Computed values

PET-MAD-S 1.6 (machine-learned potential) run on Zn3MgO4(010) (Cm), 4.9 Å film finished: γ_surf = 1.30 J/m²
optB88-vdW run on Cu5Ni(010) (Cmmm), 10.6 Å film finished: E_vac − EF = 4.73 eV
optB86b-vdW run on NiPdPtCo (Pmmm), Al_Ni, 25% Al finished: mean density of states in a window of roughly ±0.4 eV centred on EF = 1.340 states/eV per atom, spin polarization ratio near the Fermi energy = -64.78 %, total magnetic moment per cell = 11.93 μB, max. atomic spin moment ms = 1.902 μB
r2SCAN run on hexagonal indium nitride(10-10), 12.2 Å film finished: mean nearest-neighbour distance = 2.115 Å, film thickness measured between the outermost atomic centers = 10.25 Å, closest atom–atom distance = 2.044 Å
PBE0 run on Sb2NbVO10 (Pm) finished: computed electronic band gap = 3.07 eV
PBE run on costibite cobalt antimony sulfide(100), 9.1 Å film finished: E_vac − EF = 4.79 eV
SevenNet-l3i5 (machine-learned potential) run on AlGa2PAs2 (Pm), neutral P_Al (next to 1 As and 3 P), 24-atom cell, from the pure elements finished: formation enthalpy = 2.42 eV
PBE run on Ru4GeSi3 (R3), Ir_Ru (next to 1 Ge, 6 Ru and 6 Si), 1 in 16 finished: a-axis lattice constant = 6.726 Å, unit-cell parameter c = 8.355 Å, mean dopant–neighbour distance over the 13 closest atoms = 2.743 Å, change in average atomic volume = 0.269 %
WC run on MnCo (P-6m2), (11-20) surface, 7.3 Å film (remark: doubtful: it includes the strain energy of another functional's geometry) finished: γ_surf = 4.17 J/m²
MACE-MPA-0 (machine-learned potential) run on Zr2O2STe (P21) finished: G_Hill = 32.48 GPa, E_VRH = 88.90 GPa
LDA run on antimony trisulfide (R-3m), nanosheet, 2 layers (remark: doubtful) finished: harmonic mean of the directional hole effective masses = 0.461 m_0
r2SCAN+rVV10 run on PdPtTe2Se2 (Pm) finished: mean density of states in a window of roughly ±0.2 eV centred on EF = 0.399 states/eV per atom
AM05 run on Hf3C2N(010) (Immm), 6.8 Å film finished: mean density of states in a window of roughly ±0.2 eV centred on EF = 0.240 states/eV per atom
PBEsol run on indium antimonide, (110) surface slab, about 9 Å thick, with N for the outermost Sb finished: computed electronic band gap = 0.00 eV
PBEsol+D3(BJ) run on Si2CGe(11-20) (P3m1), 3.5 Å film (remark: doubtful: it includes the strain energy of another functional's geometry) finished: γ_surf = 0.74 J/m²
PBEsol run on In3Ag3Mg2 (P-6m2), neutral Ag_i, 24-atom cell, from the pure elements (remark: doubtful: it includes the strain energy of another functional's geometry) finished: formation enthalpy = 0.60 eV